Calculated properties

GW (G₀W₀@r2SCAN) predicts that SrRbSi$_{2}$NH$_{6}$F$_{22}$ (P1) has a computed energy gap of 10.63 eV.
r2SCAN gives Fe$_{2}$ZnS$_{4}$ (Pmn2$_{1}$) an elastic shear modulus of 21 GPa and a Young's modulus of 53 GPa.